Calculated properties

r2SCAN+SOC predicts that In4Co4BiSb3 (P-43m) (uniaxial [110] strain of +2%, laterally clamped) has a DOS near EF (about ±0.4 eV) of 0.766 states/eV per atom, a total energy per atom referenced to zero strain of 3.486 meV atom⁻¹ and a stress along the uniaxial loading direction (positive for tension) of 2.748 GPa.

HISS predicts that NbAl (P213) has a theoretical energy gap of 0.0 eV.